Bi3 Sb1 Se1 Te5 (Cm, no. 8), +1% isotropic strain within the (100) plane / PET-OMat-S+D3(BJ) (machine-learned potential) / average volume per atom 32.8 A^3/atom
Ge1 Mg2 O6 Si1 (R3, no. 146), +0.5% isotropic strain within the (0001) plane / GLLB-SC / calculated minimum direct energy gap 7.892 eV
high quartz (SiO2), -3% isotropic strain within the (0001) plane / DFT-PBEsol (remark: doubtful) / strain energy per atom 11.37 meV per atom
willemite-II Si3N4, under uniaxial strain of +1.5% in the [111] direction, other dimensions fixed / DFT-PBEsol (remark: doubtful) / directional harmonic mean hole mass ⟨1/m_h*⟩⁻¹ 1.308 m_0
Co3 Ga1 Ge1 Mn3 (P4mm, no. 99) / DFT-r2SCAN / magnetic moment per atom 1.58 μ_B/atom
Mo (Im-3m, no. 229), [111] axis strained uniaxially by -1.2% / DFT-PBE / electronic DOS in a window of about ±0.2 eV centered on the Fermi energy 0.622 states/eV per atom / mean magnitude of the group velocity on the Fermi surface 7.873 10⁵ m/s / strain energy per atom 2.100 meV per atom / axial stress under uniaxial loading (tensile positive) -3.549 GPa
K3 Nb2 O9 Ta1 (Cm, no. 8), -2% isotropic strain within the (100) plane / HSE06@PBE / calculated bandgap energy 3.85 eV
Ga1 Sb1 (R-3m, no. 166), P = 2 GPa / PET-OMAD-S (machine-learned potential) / average volume per atom 22.2 A^3/atom